| crystal | system | theory | remark | core-level O 1s binding-energy shift (relative to its element's mean in the defect-free film) [eV] |
|---|---|---|---|---|
| InGaZnO4 in a low-density amorphous state at 4.75 g/cm³ | O atom (neighbours Ga at 1.84 Å (which has 3 O), Zn at 1.84 Å (3 O), In at 2.07 Å (5 O); 2.57 Å from the defect) at an O vacancy holding one H (charge +1; as H on metal; the missing O was bonded to 1 Ga and 3 Zn; nearest metals Ga at 1.7 Å, Zn at 2.0 Å, Zn at 2.3 Å, Zn at 2.6 Å and Ga at 3.8 Å) | HSE06 ΔSCF on r2SCAN geometries | not checked against measurements; a learned potential made the glass; without the cell's charged background, about 0.2 eV higher per unit of positive charge | 0.23 |